Calculated properties

Hf2 Ni2 Pd2 Sb4 Zr1 (space group Pm); r2SCAN meta-GGA; shear modulus of elasticity 41.4 GPa; E-modulus 111 GPa; Poisson's ratio ν 0.34; density 9.64 g/cm^3; bulk modulus B 113 GPa; universal anisotropy index (5G_V/GR + KV/KR − 6) 0.36
MgHgS2 (space group Cm); r2SCAN meta-GGA; ΔE_hull 61 meV per atom; energy of cohesion 2.92 eV per atom; density 5.41 g/cm^3; ΔHf (incl. SOC) -0.904 eV per atom